DFT results

Ta4MoWCo2 (P4/mmm, #123), superlattice with 1/1 periodicity
functional: PW91
N(E) within ~0.4 eV of E_F: 0.692 states/eV per atom
spin polarization near E_F: 24.58 %
highest spin moment of any atom: 1.047 μB

ScTaO4 (Cmmm, #65)
functional: DFT (PBE)
mean atomic volume: 12.1 Å³/atom

Zr3Nb3Hg2 (P321), 3 + 3 superlattice
functional: SevenNet-0 (machine-learned potential)
enthalpy of formation: 0.04 eV/atom

BaSrZnMoO6 (R-3m, #166), superlattice with 2/2 periodicity
functional: revPBE
CBM effective mass: 1.54 m₀

NbS2, nanosheet, 2L, θ = 180°, S-over-hollow registry
functional: DFT-LDA
work function: 6.32 eV

CdMg3S4 (Cm, #8)
functional: r2SCAN meta-GGA
direction-averaged hole mass m_h (harmonic mean): 0.972 m₀

Tl2TeCl6 (Fm-3m)
functional: DFT-LDA
enthalpy of formation: -0.96 eV/atom

C, nanosheet, bilayer, 0° twist, C atop C
functional: DFT (PBEsol)
work function: 4.35 eV